Simulation summary

We ran Boltzmann equation in r2SCAN on LiGeB (space group F-43m, #216) (temperature: 300) and found that its Tr(κL)/3 (r2SCAN, T = 300 K) is 43.58 W/m·K.
When KScO₂ (space group R-3m, #166) is calculated with Boltzmann equation in r2SCAN, the Tr(κL)/3 (r2SCAN, T = 300 K) is 9.9 W/m·K, the max-to-min anisotropy ratio of the phonon thermal conductivity at 300 K from r²SCAN BTE calculations is 1.58, the lattice thermal conductivity along the least conductive direction at 300 K (BTE, r2SCAN) is 7.18 W/m·K and the mean relative spectral width of the phonon modes at 300 K from Boltzmann transport theory at the r²SCAN level is 1.9 %.